Relaxed structures from a DFT study of the reaction N-SiH2(NHtBu)* + NH2 → N-SiH2(NH2)* + NHtBu (ligand's substitution by a radical; following N-H* + SiH2(NHtBu)2 → N-SiH2(NHtBu)* + tBuNH2; the grafted Si is bonded to one NH of the surface) on β-Si3N4(0001) with 6.0 NH2 and 6.0 NH per nm²

They can include metastable forms and reference structures, such as a clean host or a free molecule. Learned potentials proposed many of the starting structures, and made any amorphous part.

A slab (H48N70Si46), relaxed in r2SCAN+rVV10 with the first 60 atoms held:
164
Lattice="13.1581 0 0 -6.5791 11.3953 0 0 0 27.5" pbc="T T F"
H 10.907 0.976 6
H 6.859 1.361 6
H 1.971 1.461 6
H 4.328 4.775 6
H 0.28 5.159 6
H 8.55 5.26 6
H -2.251 8.573 6
H 6.859 8.958 6
H 1.971 9.058 6
H 4.546 1.866 6.36
H -0.657 2.727 6.36
H 9.268 3.005 6.359
H -2.033 5.664 6.36
H 5.922 6.525 6.36
H 2.69 6.803 6.359
H 4.546 9.463 6.36
H -0.657 10.323 6.36
H -3.89 10.602 6.359
N 8.772 0 7.197
Si 10.487 0.212 7.197
Si 7.731 1.378 7.197
Si 1.52 2.207 7.197
N -0.203 2.392 7.197
N 4.609 2.426 7.197
N 8.752 2.779 7.197
N 2.193 3.798 7.197
Si 3.908 4.011 7.197
Si 1.152 5.177 7.197
Si 8.099 6.006 7.197
N -1.97 6.225 7.197
N 6.376 6.19 7.197
N 2.173 6.577 7.197
N -4.386 7.597 7.197
Si -2.672 7.809 7.197
Si 7.731 8.975 7.197
Si 1.52 9.804 7.197
N -0.203 9.989 7.197
N 4.609 10.023 7.197
N -4.406 10.375 7.197
N 4.386 0 8.649
N 10.985 1.02 8.649
N 1.97 1.372 8.649
N 6.782 1.406 8.649
Si 5.059 1.591 8.649
Si -1.152 2.42 8.649
Si 9.251 3.586 8.649
N -2.193 3.798 8.649
N 4.406 4.818 8.649
N 0.203 5.205 8.649
N 8.549 5.171 8.649
Si -1.52 5.39 8.649
Si 5.427 6.218 8.649
Si 2.672 7.384 8.649
N 4.386 7.597 8.649
N -2.173 8.617 8.649
N 1.97 8.969 8.649
N 6.782 9.003 8.649
Si 5.059 9.188 8.649
Si -1.152 10.017 8.649
Si -3.908 11.183 8.649
Si 10.493 0.201 10.105
Si 7.738 1.388 10.103
Si 1.504 2.208 10.103
N -0.221 2.392 10.097
N 4.619 2.414 10.095
N 8.76 2.791 10.094
N 2.193 3.798 10.132
Si 3.914 3.998 10.102
Si 1.16 5.189 10.102
Si 8.085 6.008 10.101
N -1.962 6.211 10.095
N 6.361 6.19 10.095
N 2.182 6.591 10.095
N -4.385 7.597 10.129
Si -2.664 7.797 10.102
Si 7.739 8.987 10.101
Si 1.506 9.803 10.106
N -0.219 9.989 10.092
N 4.618 10.01 10.095
N -4.4 10.389 10.094
N 2.194 11.394 10.133
N 4.384 0.004 11.642
N 10.989 1 11.563
N 1.947 1.375 11.557
N 6.798 1.42 11.558
Si 5.078 1.588 11.557
Si -1.165 2.406 11.56
Si 9.245 3.603 11.55
N 4.412 4.8 11.557
N 0.216 5.219 11.556
N 8.533 5.177 11.554
Si -1.504 5.385 11.556
Si 5.417 6.206 11.556
Si 2.669 7.402 11.556
N 4.388 7.597 11.65
N -2.167 8.6 11.555
N 1.946 8.972 11.564
N 6.798 9.011 11.556
Si 5.078 9.183 11.553
Si -1.166 10.009 11.551
Si -3.912 11.2 11.554
N 10.964 3.798 11.653
N -0.159 2.431 12.944
N 4.567 2.452 12.94
N 8.742 2.727 12.93
N 6.424 6.22 12.937
N -2.016 6.251 12.937
N 2.19 6.511 12.938
N -0.162 10.033 12.926
N 4.572 10.054 12.931
N -4.399 10.32 12.935
Si 10.475 0.223 13.034
Si 7.718 1.358 13.028
Si 1.538 2.206 13.023
Si 3.899 4.021 13.019
Si 1.147 5.157 13.017
Si 8.119 6.009 13.018
Si -2.675 7.826 13.021
Si 7.73 8.959 13.016
Si 1.527 9.807 13.033
N 2.195 3.795 13.183
N -4.381 7.596 13.185
N 2.193 11.394 13.194
H 4.159 1.819 13.626
H 9.456 2.78 13.646
H -0.47 3.15 13.599
H -2.422 5.618 13.625
H 2.967 6.427 13.595
H 6.082 6.892 13.623
H -3.643 10.278 13.618
H -0.516 10.686 13.622
H 4.26 9.429 13.669
H 1.782 7.939 14.344
N 6.736 1.299 14.437
N 2.1 1.371 14.426
N 4.336 4.932 14.424
N 0.143 5.093 14.424
N 8.665 5.169 14.432
N -2.229 8.725 14.427
N 6.735 8.907 14.433
N 10.976 0.98 14.497
H 11.859 1.469 14.524
N 1.951 8.936 14.452
H 1.786 0.42 14.553
H 6.065 2.029 14.617
H 8.275 4.251 14.593
H 5.316 5.133 14.558
H -0.512 5.852 14.551
H -1.247 8.92 14.565
H 6.117 9.696 14.569
H 10.296 1.359 15.136
H 7.16 0.932 15.276
H 2.022 1.899 15.285
H 3.904 4.614 15.28
H 0.648 4.904 15.279
H 8.625 5.728 15.274
H -2.663 8.409 15.283
H 7.261 8.72 15.277
H 4.428 10.623 15.926
Si 2.375 9.467 16.03
H 1.653 10.731 16.338
H 4.682 9.036 16.368
N 4.023 9.802 16.367
H 1.959 8.382 16.956

A slab (H48N70Si46), relaxed in r2SCAN+rVV10 with the first 60 atoms held:
164
Lattice="13.1581 0 0 -6.5791 11.3953 0 0 0 27.5" pbc="T T F"
H 10.907 0.976 6
H 6.859 1.361 6
H 1.971 1.461 6
H 4.328 4.775 6
H 0.28 5.159 6
H 8.55 5.26 6
H -2.251 8.573 6
H 6.859 8.958 6
H 1.971 9.058 6
H 4.546 1.866 6.36
H -0.657 2.727 6.36
H 9.268 3.005 6.359
H -2.033 5.664 6.36
H 5.922 6.525 6.36
H 2.69 6.803 6.359
H 4.546 9.463 6.36
H -0.657 10.323 6.36
H -3.89 10.602 6.359
N 8.772 0 7.197
Si 10.487 0.212 7.197
Si 7.731 1.378 7.197
Si 1.52 2.207 7.197
N -0.203 2.392 7.197
N 4.609 2.426 7.197
N 8.752 2.779 7.197
N 2.193 3.798 7.197
Si 3.908 4.011 7.197
Si 1.152 5.177 7.197
Si 8.099 6.006 7.197
N -1.97 6.225 7.197
N 6.376 6.19 7.197
N 2.173 6.577 7.197
N -4.386 7.597 7.197
Si -2.672 7.809 7.197
Si 7.731 8.975 7.197
Si 1.52 9.804 7.197
N -0.203 9.989 7.197
N 4.609 10.023 7.197
N -4.406 10.375 7.197
N 4.386 0 8.649
N 10.985 1.02 8.649
N 1.97 1.372 8.649
N 6.782 1.406 8.649
Si 5.059 1.591 8.649
Si -1.152 2.42 8.649
Si 9.251 3.586 8.649
N -2.193 3.798 8.649
N 4.406 4.818 8.649
N 0.203 5.205 8.649
N 8.549 5.171 8.649
Si -1.52 5.39 8.649
Si 5.427 6.218 8.649
Si 2.672 7.384 8.649
N 4.386 7.597 8.649
N -2.173 8.617 8.649
N 1.97 8.969 8.649
N 6.782 9.003 8.649
Si 5.059 9.188 8.649
Si -1.152 10.017 8.649
Si -3.908 11.183 8.649
Si 10.492 0.202 10.103
Si 7.738 1.39 10.104
Si 1.505 2.208 10.102
N -0.219 2.393 10.094
N 4.619 2.413 10.096
N 8.76 2.792 10.095
N 2.193 3.799 10.131
Si 3.915 3.998 10.102
Si 1.159 5.189 10.102
Si 8.086 6.005 10.103
N -1.962 6.212 10.095
N 6.361 6.19 10.095
N 2.182 6.59 10.094
N -4.386 7.596 10.131
Si -2.665 7.798 10.102
Si 7.738 8.986 10.101
Si 1.505 9.803 10.103
N -0.219 9.988 10.094
N 4.616 10.01 10.095
N -4.4 10.389 10.095
N 2.192 11.394 10.133
N 4.385 0.003 11.645
N 10.989 1.005 11.556
N 1.95 1.376 11.556
N 6.798 1.42 11.559
Si 5.079 1.587 11.557
Si -1.164 2.41 11.555
Si 9.245 3.6 11.56
N -2.194 3.8 11.648
N 4.412 4.8 11.557
N 0.215 5.221 11.556
N 8.529 5.174 11.559
Si -1.506 5.387 11.556
Si 5.417 6.206 11.556
Si 2.669 7.399 11.553
N 4.387 7.596 11.65
N -2.17 8.601 11.556
N 1.947 8.969 11.56
N 6.794 9.014 11.556
Si 5.074 9.184 11.553
Si -1.165 10.008 11.554
Si -3.912 11.2 11.555
N -0.155 2.43 12.934
N 4.567 2.452 12.94
N 8.756 2.721 12.941
N 6.422 6.222 12.939
N -2.02 6.253 12.937
N 2.19 6.509 12.936
N -0.16 10.029 12.931
N 4.562 10.053 12.93
N -4.403 10.322 12.937
Si 10.48 0.234 13.025
Si 7.724 1.361 13.028
Si 1.537 2.208 13.02
Si 3.9 4.021 13.018
Si 1.144 5.154 13.018
Si 8.117 6.007 13.023
Si -2.682 7.827 13.021
Si 7.724 8.961 13.016
Si 1.532 9.813 13.021
N 2.196 3.796 13.184
N -4.388 7.599 13.189
N 2.196 11.391 13.19
H 4.16 1.819 13.627
H 9.507 2.675 13.631
H -0.496 3.105 13.619
H -2.433 5.619 13.621
H 2.97 6.419 13.589
H 6.074 6.887 13.627
H -3.646 10.277 13.618
H -0.503 10.699 13.618
H 4.221 9.428 13.652
H 1.763 7.922 14.282
N 10.928 1.129 14.431
N 6.726 1.285 14.432
N 2.095 1.376 14.428
N 4.338 4.932 14.425
N 0.145 5.1 14.426
N 8.676 5.176 14.429
N -2.237 8.728 14.426
N 1.967 8.911 14.428
N 6.723 8.925 14.439
H 11.912 1.354 14.501
H 1.786 0.424 14.56
H 6.072 2.035 14.598
H 8.378 4.221 14.566
H 5.322 5.116 14.562
H -0.52 5.85 14.551
H -1.256 8.933 14.556
H 6.126 9.734 14.563
H 10.621 0.65 15.271
H 7.204 1.002 15.276
H 2.026 1.91 15.283
H 3.905 4.605 15.278
H 0.644 4.906 15.283
H 8.633 5.709 15.286
H -2.658 8.399 15.284
H 7.266 8.756 15.277
Si 2.23 9.362 16.047
H 4.572 8.985 16.059
N 3.904 9.698 16.326
H 1.531 10.612 16.456
H 1.701 8.245 16.885
H 4.17 10.094 17.217

A molecule (C4H10N, net moment 1 μB), relaxed in r2SCAN+rVV10:
15
C4H10N
C -0.286 -1.408 -0.113
C 0.061 0.084 -0.246
C 1.045 0.488 0.862
C -1.207 0.931 -0.166
N 0.683 0.305 -1.535
H -0.803 -1.588 0.832
H -0.939 -1.723 -0.928
H 0.616 -2.023 -0.133
H 1.337 1.533 0.752
H 0.578 0.364 1.841
H 1.944 -0.13 0.83
H -1.711 0.792 0.792
H -1.895 0.656 -0.966
H -0.961 1.988 -0.28
H 1.537 -0.268 -1.541
